DFT results

Ru4Ir4Co, (100) thin film, ca. 8 Å thick, in the ordered crystal's own setting, outermost Ir sites occupied by Pt; DFT (LDA); net spin moment 0.10 μ_B/atom
Ni6Fe4CoPt (P1); DFT-PBEsol; net spin moment 1.36 μ_B/atom
MnFe2PdNi2, (110) thin film, ca. 7 Å thick, in the ordered crystal's own setting, outermost Mn sites occupied by Pt; DFT (LDA); net spin moment 1.53 μ_B/atom
Ti4FeNi(010) slab (Cmmm), 14.3 Å slab; DFT-PBEsol; net spin moment 0.16 μ_B/atom
hexagonal Gd2O3 (P-3m1); DFT-HSE06; net spin moment 2.80 μ_B/atom
Fe2GeO5(010) slab (Cmcm), 9.8 Å slab; DFT-HSE06; net spin moment 1.25 μ_B/atom
rock-salt PuTe(110) slab, 10.9 Å slab; DFT (LDA); net spin moment 2.91 μ_B/atom
CoNi (P-6m2); DFT-PBEsol; net spin moment 1.19 μ_B/atom [experimental value: Co0.5Ni0.5 (alloy, Fm-3m): saturation moment per atom = 1.14 μB]
PbSb2O6-type MnSb2O6(11-20) slab, 10.4 Å slab; LDA+U; net spin moment 0.56 μ_B/atom
MnRh2Ga (Fm-3m), (110) surface, 6.3 Å film; HISS; net spin moment 1.29 μ_B/atom
TaRuCo(10-10) slab (P63/mmc), 14.6 Å slab; DFT-r2SCAN; net spin moment 0.04 μ_B/atom
WMn2Ga (Fm-3m); DFT-r2SCAN; net spin moment 1.33 μ_B/atom